First-principles data

Within r²SCAN+rVV10, ReSe2Cl12 [#43] is found to have an electron effective mass mn* (density of states) of 7.6 m_e, an effective density of states for electrons at room temperature of 5.3e+20 cm^-3, a gap to the next-higher conduction band in the same spin channel of 0.02 eV, a density-of-states mass md* for holes of 15 m_e, a NV (300 K) of 1.5e+21 cm^-3 and a ΔE to next VB (same spin) of 0.03 eV.

Ba3Pd7Al2 [R-3m] was studied in r2SCAN, where its EFG Vzz (Al) equals -2.76 ×10²¹ V/m², its ηQ(Al) equals 0.00, its size of the Al NMR quadrupolar coupling CQ equals 9.78 MHz and its frequency of the uppermost Al NQR line equals 2.93 MHz.

TaVPdAu [#99] was studied in r2SCAN, where its atomic volume equals 16.1 Å³ per atom.

Within r2SCAN, Y3Ir2PtIn2Sn [#38] is found to have an occupation n_5p per Sn atom of 2.8 and a DOS-weighted average of E − EF over occupied Sn 5p states of -3.27 eV.

Within r2SCAN, UCrP [#11] is found to have a density of states at the Fermi level of 0.68 per eV per atom.

Ti5In2Sb [#139] was studied in r2SCAN, where its elastic shear modulus equals 66.6 GPa, its elastic modulus (E) equals 168 GPa, its Poisson's ratio (μ) equals 0.26, its crystallographic density Dx equals 6.70 g cm⁻³, its modulus of hydrostatic compression equals 117 GPa and its elastic anisotropy index Aᵁ equals 0.96.

Within r²SCAN+rVV10, C3H3NO2S2 [P21/c] is found to have a me* (15° from c*) of 3.9 m_e, a me* (15° from [100]) of 15 m_e and an electron effective mass me* along the b direction of 24 m_e.

Within r²SCAN+U, Bi4Mn3ScO12 [#5] is found to have a calculated band gap Eg of 0.90 eV.

Within r²SCAN+rVV10 shifted to the HSE06 gap, RhTe6I3 [R-3c] is found to have a calculated E_onset − Eg of 0.01 eV, a direct absorption edge (α = 10 μm⁻¹) of 1.67 eV, an absorption coefficient at 589 nm from direct transitions of 30 per μm and an ideal solar cell efficiency for a 0.5 μm thick absorber with direct absorption only of 32.5 %.

Ag6SnTe4 [#42] was studied in r²SCAN+rVV10, where its density of states at the Fermi level equals 0.007 per eV per atom.

Within r2SCAN, Y5Ga2Te [I4/mcm] is found to have a magnetization of 0.17 T and a degree of spin polarisation at the Fermi energy of 76 %.

CsKNaAs [#164] was studied in r²SCAN+rVV10, where its hole effective mass in the ab plane equals 3.6 m_e and its m*h,∥c equals 3.6 m_e.